With HSE06+D3, we obtain for Ge₂P₂Se₅ (P3̄m1, #164) a computed Eg^dir of 0.53 eV, a computed SOC-corrected band gap of 0.51 eV, a density ρ of 5.51 g cm⁻³ and an energy relative to the most stable decomposition products of 186 meV per atom.

With DFT-r2SCAN, we obtain for Mn₂Fe₃Ga₃ (Cm, #8) a volume per atom of 13.1 Å3/atom.

Calculations on Zr3WN6 (Ibca) with DFT-HSE06 yield a computed Eg^dir of 1.56 eV.

Calculations on MgMoN₂ (P6₃/mmc, #194) with DFT-r2SCAN yield a computed Eg^dir of 1.78 eV.

With DFT-r2SCAN, we obtain for CaZn₂P₂ (P3̄m1, #164) a minimum swap energy ΔE_swap over pairs of unlike atoms of 3.11 eV.

With DFT-HSE06, we obtain for CuGa₂AsTe₂ (I4̄m2, #119) a HSE06 hole complexity factor of 0.7, a hole mass mh along the lowest-mass direction with the HSE06 hybrid functional of 0.31 m_e, a largest principal hole effective mass (HSE06) of 0.48 m_e, a minimum vertical separation between the two highest valence bands near the VBM (HSE06) of 0.10 eV, an assured valence-band Fermi surface complexity factor Nv*K* from HSE06 of 0.7 and an assured HSE06 hole DOS effective mass of 0.29 m_e.

With the study of a defect (r²SCAN, against HSE06's band edges), we obtain for Ag at the Be position in B3 BeTe a defect formation energy at mid-gap under the most favorable growth conditions of 0.28 eV.

Calculations on Pb₁₅FeS₄₈ (Cm, #8) with r²SCAN+rVV10 yield a volume per atom of 25.7 Å3/atom.

Calculations on Sc3GaC (Pm-3m) with DFT-r2SCAN yield a volume per atom of 17.8 Å3/atom.

Calculations on CdAlSbTe (R3m) with DFT-HSE06 yield a HSE06 hole complexity factor of 1.0, a hole mass mh along the lowest-mass direction with the HSE06 hybrid functional of 0.24 m_e, a largest principal hole effective mass (HSE06) of 1.01 m_e, a minimum vertical separation between the two highest valence bands near the VBM (HSE06) of 0.11 eV, an assured valence-band Fermi surface complexity factor Nv*K* from HSE06 of 1.0 and an assured HSE06 hole DOS effective mass of 0.34 m_e.

Calculations on Sm₂(SeO₃)₃ (100) (P1̄, #2) with DFT-r2SCAN (remark: 4f levels left out) yield an ionisation energy of 6.78 eV.

With DFT-r2SCAN, we obtain for α-Ga₄GeO₈ (C2/m, #12) a density ρ of 5.65 g cm⁻³, an energy relative to the most stable decomposition products of 1 meV per atom and a cohesive energy of 4.94 eV atom⁻¹.